Calculations on the (012) surface plane of TiSBr [Pmmn] with r2SCAN+rVV10 yield an E_vac − EF of 4.93 eV.
Calculations on Sc2Ti2O7 [Fd-3m] with DFT-r2SCAN yield a magnetic moment per atom of 0.00 μ_B/atom.
Calculations on Nd2W3O12 [C2/c] with DFT-HSE06 (remark: 4f levels left out) yield a calculated bandgap energy of 5.32 eV.
Calculations on Ni3AlO6 [P2_1/m] with DFT-r2SCAN yield a mean atomic volume of 9.6 Å3/atom.
Calculations on NaAgGa2O4 [I-4] with DFT-HSE06 yield a calculated bandgap energy of 2.46 eV.
With r2SCAN+rVV10, we obtain for CuC2N3 [Cmcm] a magnetic moment per atom of 0.00 μ_B/atom.
With DFT-r2SCAN, we obtain for HfPtAl [Pnma] a shear modulus of elasticity of 66 GPa and an elastic modulus of 176 GPa.
Calculations on Sr16Ge7VO32 [P1] with r2SCANh (remark: the magnetic order is undecided) yield a maximum local magnetic moment of 0.69 μ_B and a volume magnetization μ0M of 0.01 T.
Calculations on the (310) surface plane of Zr3Si [P4_2/n] with DFT-PBEsol yield an E_vac − EF of 3.49 eV.
Calculations on Sr3Ga2O6 [P2_1] with DD-r2SCANH with spin-orbit coupling yield a calculated bandgap energy of 6.30 eV.
With DFT-r2SCAN, we obtain for Na3CdRh8O16 [Pm] a formation energy of -1.16 eV atom⁻¹.
Calculations on the (010) surface plane of Zr3RhS [Cmcm] with DFT-r2SCAN yield an E_vac − EF of 4.07 eV.
With DFT-r2SCAN, we obtain for YGa3N4 [Cm] a calculated bandgap energy of 1.72 eV.
Calculations on Sb2SiTe4 [R-3m] with rev-vdW-DF2 yield a magnetic moment per atom of 0.00 μ_B/atom.
With DFT-r2SCAN, we obtain for Mn2RhTe6 [P2_1/c] (elements: metals) a lowest formation energy of an AB + BA antisite defect pair of -0.08 eV.
With the study of a defect (r2SCAN+rVV10, against HSE06's band edges), we obtain for Pb on Te's site in MgZnTe2 [P-4m2] a defect formation energy at mid-gap under the most favorable growth conditions of 2.35 eV.